Simulation summary

1. Cs2Li3At5 (C2/m): DFT (r2SCAN) directionally averaged hole effective mass (harmonic mean) 0.812 m0
2. ScAl₄As₅ (I-4): TASK directionally averaged hole effective mass (harmonic mean) 0.655 m0
3. CsRbNa₂ZrTiO₆ (Amm2): DFT (PBEsol) (remark: doubtful) directionally averaged hole effective mass (harmonic mean) 1.576 m0
4. La2GaFeO6 (R-3): DFT-LDA (remark: not the ground state; doubtful) directionally averaged hole effective mass (harmonic mean) 1.082 m0